Simulation summary

Within DFT (LDA), SnSi2Ge4C in No. 6 (remark: doubtful: it includes the strain energy of another functional's geometry) is found to have a mixing energy relative to SnSi6C and SnGe6C in the Pm structure of 33.64 meV per atom.